Q: What does DFT-PBEsol give for tetragonal Sc3Ru2Co intermetallic [P4/mmm, tetragonal] (remark: without LO-TO splitting)?
A: The highest optical phonon frequency at Γ is 301 cm⁻¹.

Q: What does PET-MAD-S 1.6 (machine-learned potential) give for tetragonal RhPt5Pd4 intermetallic [P4/mmm, tetragonal] (remark: without LO-TO splitting)?
A: The highest optical phonon frequency at Γ is 209 cm⁻¹.

Task: estimate the DFT-PBEsol result for orthorhombic aluminum orthoarsenate [Cmmm, orthorhombic] (remark: without LO-TO splitting).
Answer: highest optical phonon frequency at Γ 822 cm⁻¹

Task: estimate the DFT-PBEsol result for orthorhombic ZrPd2Si2 (zirconium palladium silicide) [Cmc2_1, orthorhombic] (remark: without LO-TO splitting).
Answer: highest optical phonon frequency at Γ 481 cm⁻¹

Task: estimate the PET-OMat-S (machine-learned potential) result for trigonal RhCo3Pt2 intermetallic [P-3m1, trigonal] (remark: without LO-TO splitting).
Answer: highest optical phonon frequency at Γ 240 cm⁻¹

Task: estimate the DFT-PBEsol result for monoclinic Ba3Zn4Ge2 (barium zinc germanide) [C2/m, monoclinic] (remark: without LO-TO splitting).
Answer: highest optical phonon frequency at Γ 200 cm⁻¹

Task: estimate the DFT-PBEsol result for orthorhombic Co5Cu2 intermetallic [Immm, orthorhombic] (remark: without LO-TO splitting).
Answer: highest optical phonon frequency at Γ 279 cm⁻¹

Task: estimate the DFT-PBEsol result for monoclinic Pb4SnSe2Te3 [C2/m, monoclinic] (remark: doubtful: it relaxed to a cell whose proportions differ from the given one's by over 8%; without LO-TO splitting).
Answer: highest optical phonon frequency at Γ 135 cm⁻¹

Q: What does MEAM (force field) give for tetragonal CoNi3 intermetallic [P4/mmm, tetragonal] (remark: without LO-TO splitting)?
A: The highest optical phonon frequency at Γ is 316 cm⁻¹.

Q: What does DFT-PBEsol give for Sc6IrCo5 [Cmmm] (remark: without LO-TO splitting)?
A: The highest optical phonon frequency at Γ is 329 cm⁻¹.

Task: estimate the AM05 result for hexagonal SrPtZn intermetallic [P6_3/mmc, hexagonal] (remark: without LO-TO splitting).
Answer: highest optical phonon frequency at Γ 196 cm⁻¹

Task: estimate the SevenNet-l3i5 (machine-learned potential) result for In2AlF6 [C2/m] (remark: without LO-TO splitting).
Answer: highest optical phonon frequency at Γ 536 cm⁻¹

Task: estimate the PET-MAD-S 1.6 (machine-learned potential) result for Sc6IrAs2 [P-62m] (remark: without LO-TO splitting).
Answer: highest optical phonon frequency at Γ 285 cm⁻¹

Q: What does EAM (force field) give for rhombohedral CoNi2Cu5 intermetallic [R3m, rhombohedral] (remark: without LO-TO splitting)?
A: The highest optical phonon frequency at Γ is 301 cm⁻¹.

Task: estimate the DFT-r2SCAN result for tetragonal Co8Ga intermetallic [I4/mmm, tetragonal] (remark: without LO-TO splitting).
Answer: highest optical phonon frequency at Γ 276 cm⁻¹

Q: What does DFT-PBEsol give for cubic Cs2TaBr6 (cesium tantalum bromide) [Fm-3m, cubic] (remark: without LO-TO splitting)?
A: The highest optical phonon frequency at Γ is 206 cm⁻¹.

Task: estimate the PET-OMat-S (machine-learned potential) result for orthorhombic CrPd5Au6 intermetallic [Immm, orthorhombic] (remark: not the ground state; without LO-TO splitting).
Answer: highest optical phonon frequency at Γ 181 cm⁻¹

Task: estimate the DFT-PBEsol result for orthorhombic Sc5Si2Te2 [Cmce, orthorhombic] (remark: without LO-TO splitting).
Answer: highest optical phonon frequency at Γ 318 cm⁻¹

Task: estimate the DFT-PBEsol result for tetragonal Co2Pt2NiAl intermetallic [P4mm, tetragonal] (remark: without LO-TO splitting).
Answer: highest optical phonon frequency at Γ 331 cm⁻¹

Q: What does rVV10 give for tetragonal antiperovskite Li2HOCl (remark: without LO-TO splitting)?
A: The highest optical phonon frequency at Γ is 3628 cm⁻¹.

Q: What does MACE-MPA-0 (machine-learned potential) give for monoclinic Hf2Co3Si4 (hafnium cobalt silicide) [P2_1/c, monoclinic] (remark: without LO-TO splitting)?
A: The highest optical phonon frequency at Γ is 424 cm⁻¹.

Task: estimate the PET-OMat-S (machine-learned potential) result for cubic MnAu2Ga intermetallic [Fm-3m, cubic] (remark: without LO-TO splitting).
Answer: highest optical phonon frequency at Γ 157 cm⁻¹

Task: estimate the rVV10 result for monoclinic Ga3SeS2 [Cm, monoclinic] (remark: without LO-TO splitting).
Answer: highest optical phonon frequency at Γ 332 cm⁻¹

Task: estimate the PET-OMat-S (machine-learned potential) result for tetragonal ZrTi2V2N5 (zirconium titanium vanadium nitride) [I4/mmm, tetragonal] (remark: without LO-TO splitting).
Answer: highest optical phonon frequency at Γ 612 cm⁻¹

Q: What does PET-OMat-S+D3(BJ) (machine-learned potential) give for orthorhombic CsLiCu2Br4 (cesium lithium copper bromide) [I222, orthorhombic] (remark: without LO-TO splitting)?
A: The highest optical phonon frequency at Γ is 314 cm⁻¹.

Q: What does CHGNet 0.3.0 (machine-learned potential) give for monoclinic HfMnO4 (hafnium manganese oxide) [P2/c, monoclinic] (remark: not the ground state; without LO-TO splitting)?
A: The highest optical phonon frequency at Γ is 654 cm⁻¹.

Task: estimate the MACE-MPA-0 (machine-learned potential) result for tetragonal YRhPO [P4/nmm, tetragonal] (remark: without LO-TO splitting).
Answer: highest optical phonon frequency at Γ 446 cm⁻¹

Task: estimate the PET-OMAD-S (machine-learned potential) result for Au3InSbBi [P21/m] (remark: doubtful: it relaxed to a cell whose proportions differ from the given one's by over 8%; without LO-TO splitting).
Answer: highest optical phonon frequency at Γ 152 cm⁻¹

Task: estimate the DFT-PBEsol result for Ca2Pd4InSn [P-3m1] (remark: without LO-TO splitting).
Answer: highest optical phonon frequency at Γ 218 cm⁻¹

Q: What does SevenNet-0 (machine-learned potential) give for orthorhombic FePd6Au5 intermetallic [Cmmm, orthorhombic] (remark: without LO-TO splitting)?
A: The highest optical phonon frequency at Γ is 155 cm⁻¹.

Q: What does MACE-MPA-0 (machine-learned potential) give for Y2NBi [P4/nmm] (remark: without LO-TO splitting)?
A: The highest optical phonon frequency at Γ is 457 cm⁻¹.

Task: estimate the PET-OMat-S (machine-learned potential) result for cubic CrRuIrGa intermetallic [F-43m, cubic] (remark: not the ground state; without LO-TO splitting).
Answer: highest optical phonon frequency at Γ 230 cm⁻¹